## tetragonal Mn2FeCoPt2Ni2 (#99), m/n superlattice, m = 1, n = 1
SevenNet-l3i5 (machine-learned potential) results
remark: doubtful: it relaxed to a cell whose proportions differ from the given one's by over 8%
heat of formation: -0.07 eV per atom

## rhombohedral ZnSnO3 (#160)
DFT-PBEsol results
heat of formation: -1.48 eV per atom